- Co3IrGe3Sb6Te3 (space group R-3), temperature: 300, bands: hse06, carriers: electrons, doping: 19: strained cells' levels (r2SCAN, without spin-orbit coupling) electrons' deformation potential 2.4 eV